First-principles data

TiN(111), with a full layer of O in the places of the next N, and H on one O in three versus amorphous SiO2 with 4.1 OH per nm², initial uptake of MoCl5 after the inhibitor (dimethylamino)trimethylsilane (100 Pa; a layer with a one-molecule gap in each cell wherever it stays), precursor at 10 Pa by transition-state theory on rev-vdW-DF2//r2SCAN+rVV10 (no better than guessing on published processes) (remark: this method missed its lab check on sticking probabilities; first steps on ideal surfaces, not a film's selectivity; one patch of a glass that a learned potential made; the slab has a lower form; this approach missed its lab check on selectivity; uptake on oxidised TiN is rough) -> log₁₀ of the uptake selectivity ratio, oxidized TiN over SiO2, at 250 °C 8.4